First-principles data

Compound, Space group, Functional, Result
Au4ScY3, No. 123, DFT-r2SCAN, imaginary dielectric function ε_2 (interband only) at 3 eV 7.0; imaginary dielectric function ε_2 (interband only) at 5 eV 6.6
La2Pt4Zn3Ga, P-4m2, DFT-r2SCAN, imaginary dielectric function ε_2 (interband only) at 0.5 eV 91; imaginary dielectric function ε_2 (interband only) at 0.75 eV 65; imaginary dielectric function ε_2 (interband only) at 1 eV 47; imaginary dielectric function ε_2 (interband only) at 1.25 eV 27; imaginary dielectric function ε_2 (interband only) at 1.5 eV 17; imaginary dielectric function ε_2 (interband only) at 2 eV 12
ordered Rh2As0.5P0.5, No. 123, DFT-r2SCAN, imaginary dielectric function ε_2 (interband only) at 0.5 eV 18; imaginary dielectric function ε_2 (interband only) at 0.75 eV 12; imaginary dielectric function ε_2 (interband only) at 1 eV 15; imaginary dielectric function ε_2 (interband only) at 1.25 eV 15; imaginary dielectric function ε_2 (interband only) at 1.5 eV 14; imaginary dielectric function ε_2 (interband only) at 2 eV 16
LaAu2Sb, Pmmn, DFT-r2SCAN, imaginary dielectric function ε_2 (interband only) at 0.5 eV 48; imaginary dielectric function ε_2 (interband only) at 0.75 eV 46; imaginary dielectric function ε_2 (interband only) at 1 eV 42; imaginary dielectric function ε_2 (interband only) at 1.25 eV 30; imaginary dielectric function ε_2 (interband only) at 1.5 eV 22; imaginary dielectric function ε_2 (interband only) at 2 eV 15
Hf2GaN, P63/mmc, DFT-r2SCAN, imaginary dielectric function ε_2 (interband only) at 3 eV 17; imaginary dielectric function ε_2 (interband only) at 5 eV 6.3
PrPdSn, P-62m, DFT-r2SCAN, imaginary dielectric function ε_2 (interband only) at 3 eV 20; imaginary dielectric function ε_2 (interband only) at 5 eV 7.7
Ge2Li4N6Yb3, No. 12, DFT-r2SCAN, imaginary dielectric function ε_2 (interband only) at 0.5 eV 5.9; imaginary dielectric function ε_2 (interband only) at 0.75 eV 5.3; imaginary dielectric function ε_2 (interband only) at 1 eV 6.4; imaginary dielectric function ε_2 (interband only) at 1.25 eV 6.4; imaginary dielectric function ε_2 (interband only) at 1.5 eV 5.2; imaginary dielectric function ε_2 (interband only) at 2 eV 2.5
Au3Ca2Zn5, No. 115, DFT-r2SCAN, imaginary dielectric function ε_2 (interband only) at 3 eV 5.2; imaginary dielectric function ε_2 (interband only) at 5 eV 5.4
CuGa3Zr2, No. 8, DFT-r2SCAN, imaginary dielectric function ε_2 (interband only) at 0.5 eV 49; imaginary dielectric function ε_2 (interband only) at 0.75 eV 36; imaginary dielectric function ε_2 (interband only) at 1 eV 31; imaginary dielectric function ε_2 (interband only) at 1.25 eV 22; imaginary dielectric function ε_2 (interband only) at 1.5 eV 20; imaginary dielectric function ε_2 (interband only) at 2 eV 18
InSrZn, No. 62, DFT-r2SCAN, imaginary dielectric function ε_2 (interband only) at 0.5 eV 29; imaginary dielectric function ε_2 (interband only) at 0.75 eV 30; imaginary dielectric function ε_2 (interband only) at 1 eV 30; imaginary dielectric function ε_2 (interband only) at 1.25 eV 21; imaginary dielectric function ε_2 (interband only) at 1.5 eV 23; imaginary dielectric function ε_2 (interband only) at 2 eV 25
CdSn3Sr2Zn4, No. 115, DFT-r2SCAN, imaginary dielectric function ε_2 (interband only) at 0.5 eV 19; imaginary dielectric function ε_2 (interband only) at 0.75 eV 13; imaginary dielectric function ε_2 (interband only) at 1 eV 20; imaginary dielectric function ε_2 (interband only) at 1.25 eV 19; imaginary dielectric function ε_2 (interband only) at 1.5 eV 19; imaginary dielectric function ε_2 (interband only) at 2 eV 27
Sb2ScY, No. 166, r2SCAN+rVV10, imaginary dielectric function ε_2 (interband only) at 3 eV 13; imaginary dielectric function ε_2 (interband only) at 5 eV 8.6